Task: estimate the r2SCAN result for AlNb₃O₆ (P6₃22, no. 182).
Answer: density 6.08 g/cm³, energy above competing phases 62 meV/atom and cohesive energy 6.70 eV/atom

Task: estimate the r²SCAN+U result for FeGaO₆Sc₂ (Ibca, no. 73).
Answer: density 4.68 g/cm³

Q: What does r2SCAN give for Bi₂O₆U (C2/m, no. 12)?
A: The density is 9.43 g/cm³ and the cohesive energy is 5.23 eV/atom.

Q: What does r2SCAN give for Ca₂CuMo (Immm, no. 71)?
A: The density is 3.70 g/cm³, the energy above competing phases is 62 meV/atom, the cohesive energy is 3.42 eV/atom and the states at Fermi level is 0.62 per eV per atom.

Q: What does r²SCAN+U+rVV10 give for AsO₃Ti (C2, no. 5)?
A: The density is 4.24 g/cm³, the energy above competing phases is 73 meV/atom and the states at Fermi level is 0.01 per eV per atom.

Task: estimate the r2SCAN result for ScCoRhSn (F-43m).
Answer: density 8.50 g/cm³, energy above competing phases 15 meV/atom, cohesive energy 5.03 eV/atom and states at Fermi level 0.28 per eV per atom

Task: estimate the r²SCAN+rVV10 result for KMoO₆V (Cm, no. 8).
Answer: density 3.82 g/cm³, energy above competing phases 35 meV/atom and cohesive energy 5.56 eV/atom

Task: estimate the r2SCAN result for ordered Mn₂Ga₀.₅Al₂.₅ (C2/m, no. 12).
Answer: density 4.66 g/cm³, energy above competing phases 67 meV/atom, cohesive energy 3.58 eV/atom and states at Fermi level 0.42 per eV per atom

Task: estimate the r2SCAN result for TaVMn2 (Fm-3m).
Answer: density 10.98 g/cm³, cohesive energy 4.86 eV/atom and states at Fermi level 0.275 per eV per atom

When MoAl5 (phase not stated) is measured, the density is 3.981 g/cm³ (X-ray).
Task: estimate the r2SCAN result for MoAl5 (P6322).
Answer: density 4.22 g/cm³, energy above competing phases -15 meV/atom, cohesive energy 4.20 eV/atom and states at Fermi level 0.16 per eV per atom

Q: What does r²SCAN+rVV10 give for Al₂S₄Ti (Pnma, no. 62)?
A: The density is 2.96 g/cm³, the energy above competing phases is 88 meV/atom and the cohesive energy is 4.83 eV/atom.

Task: estimate the r²SCAN+U result for La₄Mn₃NiO₁₂ (P1̄, no. 2).
Answer: density 6.77 g/cm³ and energy above competing phases 0 meV/atom

Task: estimate the r²SCAN+rVV10 result for IrN₂O₇ (C2/c, no. 15).
Answer: density 4.17 g/cm³, energy above competing phases 68 meV/atom and cohesive energy 4.09 eV/atom

Q: What does r²SCAN+rVV10 give for O₇W₂Zr (P2₁/c, no. 14)?
A: The density is 8.39 g/cm³, the energy above competing phases is 46 meV/atom, the cohesive energy is 6.96 eV/atom and the states at Fermi level is 0.14 per eV per atom.

Task: estimate the LDA result for Y12Fe5Pb (Immm).
Answer: density 6.30 g/cm³, energy above competing phases 2 meV/atom and states at Fermi level 1.13 per eV per atom

Q: What does r2SCAN give for In₂SnTi (Pmma, no. 51)?
A: The density is 7.32 g/cm³, the energy above competing phases is 91 meV/atom, the cohesive energy is 3.31 eV/atom and the states at Fermi level is 0.52 per eV per atom.